DFT results

We ran DFT-r2SCAN on the cubic Ru-Cu-Al compound RuCuAl(110) surface (F4̄3m) (7.9 Å thick layer) and found that its surface energy is 1.61 J m⁻².

When the bcc niobium(111) surface (6.7 Å thick layer) is calculated with ADP (force field), the surface energy is 2.04 J m⁻². As measured, Nb (Im-3m) has a mean surface energy of 2.1 J/m² (high temperature, near melting point).

When the (110) surface of Mn3Al (Fm-3m) (8.1 Å film) is calculated with DFT-PBE (remark: not the ground state; doubtful: the reference from which the result counts may be unsound), the surface energy is 1.85 J m⁻².

When the clinopyroxene magnesium metagermanate(001) surface (10.2 Å thick layer) is calculated with PBE+D3 (remark: doubtful: it includes the strain energy of another functional's geometry), the surface energy is 1.30 J m⁻².

When the (112̄0) face of rhombohedral scandium niobium carbide (ScNbC₂) (R3̄m) (9.6 Å thick layer) is calculated with DFT-r2SCAN, the surface energy is 3.03 J m⁻².

When the (110) face of cubic beryllium iron cobalt silicide (BeFeCoSi) (F4̄3m) (7.5 Å thick layer) is calculated with DFT-PBEsol (remark: doubtful), the surface energy is 2.94 J m⁻².

When the (010) surface of CdBiS2Br (C2/m) (8.0 Å film) is calculated with DFT (LDA) (remark: doubtful: it includes the strain energy of another functional's geometry), the surface energy is 0.48 J m⁻².

We ran DFT-PBEsol on the 2-manganese tetraphosphide(010) surface (21.4 Å thick layer) (remark: doubtful) and found that its surface energy is 1.10 J m⁻².

We ran DFT-PBEsol on the alpha-quartz germanium dioxide(0001) surface (P3₁21) (9.5 Å thick layer) and found that its surface energy is 0.65 J m⁻².

When the antifluorite magnesium stannide(111) surface (15.7 Å thick layer) is calculated with SevenNet-0 (machine-learned potential), the surface energy is 0.49 J m⁻².

We ran DFT-PBEsol on the tetragonal Mg₂SnSiN₄(100) surface (I4̄) (7.1 Å thick layer) (remark: doubtful: the cells may differ in a second way, such as a distortion that only some of them made, so their differences needn't come from the stated change) and found that its surface energy is 2.98 J m⁻².

When the (112̄0) face of hexagonal MnSb (manganese antimonide) (P6₃/mmc) (6.0 Å thick layer) is calculated with DFT-PBEsol, the surface energy is 1.23 J m⁻².